Computed values

Within r2SCAN+rVV10, WF6 adsorbed on a full inhibitor layer of bis(dimethylamino)dimethylsilane (bound by SiMe2(NMe2)2 → SiC4H12N* + C2H6N*; 1.1 per nm²), less one molecule per cell, on bare TiN(100) (1.78 nm² cell) (remark: its electronic state is in doubt) is found to have a d(F_ads–Ti_surf), shortest of 2.04 angstrom, a d(W_ads–N_surf), shortest of 2.08 angstrom, a precursor W height relative to the top of the undisturbed layer (highest heavy atom) of -0.9 angstrom and a net charge of the adsorbed molecule by Bader charge analysis of -1.56 e.